Rb2PtH6 (Fm-3m) by r²SCAN -> theoretical band gap Eg 4.39 eV
ordered W0.25Mo0.75Se2 (P-6m2, hexagonal), uniaxial strain ε = -0.5% along [1-100] by PBE+D3(BJ) -> strain energy 0.279 meV atom⁻¹, axial stress under uniaxial loading (tensile positive) -0.908 GPa
Ni17 P1 Si8 Tb2 (Fmmm, orthorhombic) by GGA-PBE -> ΔEf -0.58 eV atom⁻¹
B2 Ba2 Cu1 O6 (R-3m, rhombohedral), at a pressure of 12 GPa by GGA-PBE -> DOS within ~0.4 eV of EF 0.208 states/eV per atom, near-EF spin polarization -81.86 %, maximum local spin moment 0.664 Bohr magnetons